| formula | space group | case | method | remark | result |
|---|---|---|---|---|---|
| W2MoReTe8 | Pmm2 | - | LDA | doubtful: it includes the strain energy of another functional's geometry | energy of formation -0.08 eV per atom |
| Zr₃Fe₄Sb₂ | #189 | at 4.5 GPa | PBEsol | - | lattice constant a 6.499 Å; lattice constant c 3.907 Å; density 8.606 g/cm³; mean distance to the nearest neighbour 2.464 Å; shortest distance from Zr to its first shell of neighbours 2.431 Å; longest distance from Zr to its first shell of neighbours 2.431 Å |